Calculated properties

Task: estimate the r2SCAN+U result for Ba2GaWO6 [R-3m].
Answer: electron mass (in the ab plane) 7.4 m_e